PBEsol+DMFT predicts that NbVF6 [Fm-3m] (remark: not the ground state) has a largest local d moment surviving at long times in the paramagnet of 2.954 Bohr magnetons and a largest instantaneous d-shell magnetic moment of 3.001 Bohr magnetons.
vdW-DF2 gives ZrSn2TeSSe4 [Cm] (remark: doubtful: it includes the strain energy of another functional's geometry) an excess enthalpy over a mechanical mixture of Cm ZrSn2S2Se4 and Cm ZrSn2Te2Se4 of 16.54 meV atom⁻¹.
PET-MAD-S 1.6 (machine-learned potential) predicts that a (001)-oriented surface of Pd6CuGa5 [P2/m] (slab thickness = 18.4 Å) has a γ_surf of 1.2 J m-2.
r2SCAN predicts that In2GaN3 [P-3m1] has a unit cell dimension a of 3.196 Å, a unit-cell edge length c of 7.856 Å, a mass per unit volume of 8.158 g/cm3, an average distance from each atom to its closest neighbor of 2.240 Å and a separation of the closest pair of atoms of 2.182 Å.